Calculations on a pair made of a substitutional carbon atom and a substitutional zinc atom in silicon (Si) (charge 0, C3v symmetry, local vibrational mode: the highest of 2, 2-fold degenerate) with RPBE at r²SCAN's lattice (remark: another spin is lower in r2SCAN) yield a harmonic vibrational frequency (64-site supercell, single k-point) of 649 cm^-1.
With r²SCAN+rVV10//rev-vdW-DF2, we obtain for C₂H₄* + O* -> CH₂CH* + OH* on Pt (111) (remark: not checked against measurements) a ΔE_r (each adsorbed species calculated separately) of 0.07 eV.
Calculations on gaseous Co(acac)(cod) (acac: acetylacetonato, cod: 1,5-cyclooctadiene) with ωB97M-V//PBE0-D3(BJ) (remark: a ground state's spin is unsure) yield a multiplicity of the most stable spin state of 3.
Calculations on an O atom (neighbours Zn at 1.95 Å (which has 4 O), Ga at 2.06 Å (5 O), In at 2.10 Å (5 O), In at 2.34 Å (6 O)) in amorphous indium gallium zinc oxide with an atomic ratio of In:Ga:Zn = 5:1:3 (defect-free, melt-quenched sample 4) with LAK ΔSCF on r²SCAN geometries (remark: not checked against measurements; a learned potential made the glass) yield a ΔBE(O 1s) relative to the O mean in the defect-free film of 0.12 eV.
Calculations on the gas-phase dissociation InCl3(OMe2) → InCl3 + Me2O with ωB97M-V//ωB97X-D3(BJ) (remark: not checked against measurements) yield a ΔE_diss(0 K) of 1.04 eV.
With ωB97M-V//ωB97X-D3(BJ), we obtain for gaseous Mo(CO)5(N2) (name: pentacarbonyl(dinitrogen)molybdenum) a proportion of Mo 4d character in the vertically ionised molecular orbital of 67 %, a proportion of O 2p character in the vertically ionised molecular orbital of 16 %, a proportion of C 2p character in the vertically ionised molecular orbital of 10 %, a proportion of N 2p character in the vertically ionised molecular orbital of 4 % and an rms radius of the hole orbital for vertical ionization of 1.9 Å.
Calculations on YPdTl in P-62m (r2SCAN structure) with DFT-PBEsol yield a specific Sharvin conductance, (0001) plane of 0.596 ×10¹⁵ S/m², a specific Sharvin conductance, (10-10) plane of 0.291 ×10¹⁵ S/m², a specific Sharvin conductance, (11-20) plane of 0.290 ×10¹⁵ S/m² and a specific Sharvin conductance, (10-11) plane of 0.570 ×10¹⁵ S/m².
With ωB97M-V/SMD//B3LYP-D4, we obtain for the aqueous cleavage of the Sn-O bond of Sn(OH)3-OZn(OH)(H2O)2 (a cluster model of an oxide of In, Ga, Zn or Sn, such as IGZO or ITO) by HF with H3O⁺ (via initial addition of the incoming ligand to the metal, 1 M etchant as a preformed complex, 3 added explicit waters) (remark: this method missed its lab check; the change with temperature is unreliable; the metal has fewer neighbors than in many solids, so may react far more easily than its film; the metal may hold too few waters; ωB97M-V's barriers on metals are below measured ones; forms with a further bridge, which can be much lower, were left out) a largest free energy barrier at 80 °C measured from the reactants or any preceding minimum of 41.6 kJ mol⁻¹ and a log10 of the Eyring rate constant per bond (s⁻¹) at 80 °C and 1 M preassociated etchant of 6.7.
Calculations on LuOs₂Si₂ in I4/mmm with DFT-r2SCAN (remark: not checked against measurements) yield a total Fermi surface area, summed over both spins of 25.8 Å⁻², an average carrier speed at the Fermi level of 5.46 ×10⁵ m/s and a g(E_F), electronic density of states per atom at the Fermi level of 0.516 states/(eV atom).
Calculations on gaseous Te(NCO)2 with PBE0-D3(BJ) yield a Te-L bond length (L bound through N) of 2.009 Å, a partial charge on the central Te from IAO population analysis of 0.80 e and a q_Bader(Te), central atom of 1.10 e.
With harmonic transition-state theory on rev-vdW-DF2, we obtain for the surface reaction MoO₂Br₂_ads → MoOBr₂_ads + O_ads on Mo(110) with 5.3 × 10¹⁴ cm⁻² of preadsorbed H (supercell area of 1.12 nm²) (remark: this method missed its lab check on clean surfaces' barriers; it may split as it lands; the barrier may be too high, as the path starts above the reactants' lowest state; may be too fast, as any rise to the separated fragments isn't counted) a log10(k_1/s⁻¹), forward step, T = 200 °C of 6.2, a log10(k_1/s⁻¹), forward step, T = 300 °C of 7.4 and a log10(k_1/s⁻¹), forward step, T = 400 °C of 8.2.
With DFT-r2SCAN, we obtain for an In atom (with a share of the trapped electrons; neighbours O at 2.09, 2.12, 2.14 and 2.23 Å; nearest metal In at 2.77 Å; 5.63 Å from the defect) at interstitial H (charge -1; as a hydroxyl; nearest metals Zn at 2.4 Å, Zn at 2.4 Å, Ga at 2.5 Å, In at 2.9 Å and Ga at 2.9 Å) in low-density amorphous structure of InGaZnO₄ at 5.53 grams per cubic centimetre (remark: not checked against measurements; a learned potential made the glass; metals trap two of the electrons, and in HSE06 such forms are almost never as stable as charge +1; includes a lasting rearrangement of the glass; without the cell's charged background, about 0.2 eV higher per unit of positive charge; with the core hole its sign may differ) a ΔE_B(In 1s, initial state) with respect to the pristine-film In average of 0.23 eV and an In 1s binding energy shift in the initial-state approximation, relative to the same atom without the defect of 0.30 eV.
Calculations on gaseous Nb(NH2)3 (name: triamidoniobium) with r²SCAN-D4//ωB97X-D3(BJ) (remark: not checked against measurements) yield a first vertical ionization energy of 6.38 eV and an adiabatic ionization potential of 5.63 eV.
Calculations on the gas-phase reaction AlH2(CF3) → AlH2 + CF3 with a collision-limit estimate on CCSD(T)//PBE0-D3(BJ) (remark: not checked against measurements) yield a log10 of an upper bound on the high-pressure rate constant in s⁻¹ at 200 °C of -19.2, a log10 of an upper bound on the high-pressure rate constant in s⁻¹ at 300 °C of -12.8 and a log10 of an upper bound on the high-pressure rate constant in s⁻¹ at 400 °C of -8.4.
Calculations on the reaction Ru(tmm)(CO)3 → Ru(tmm)(CO)2* + CO (Ru(tmm)(CO)3 = tricarbonyl(trimethylenemethane)ruthenium) at a full inhibitor layer of methanesulfonic acid (bound by MeSO3H + NH2* → CH3SO3* + NH3; 3.4 per nm²), less one molecule per cell, on amorphous Si₃N₄ with 4.3 NH₂ and 4.3 NH per 100 Å² of surface (supercell area 1.16 nm², p_gas = 10 Pa) with transition-state theory on optB88-vdW//r²SCAN+rVV10 (remark: not checked against measurements; an unconfirmed saddle; its edge-sharing tetrahedra may be unusually reactive; one patch of a glass that a learned potential made; the slab has a lower form; with estimated vibrations) yield a log10 of the rate constant from the adsorbed state in s⁻¹ at 250 °C of -4.3.
With rev-vdW-DF2//r²SCAN+rVV10, we obtain for H2 adsorbed on methyl-terminated amorphous SiO₂ (model SiOCH, 2.8 Si-CH₃ nm⁻² and 1.4 OH nm⁻²) with MoOCl₄ chemisorbed via O-H* + MoOCl₄ → O-MoOCl₃* + HCl (surface cell area 1.45 nm²) (remark: not checked against measurements; one patch of a glass that a learned potential made; the reference surface relaxed to a lower form; the slab may have a lower form) an adsorption energy of the intact molecule, negative when bound of -0.08 eV.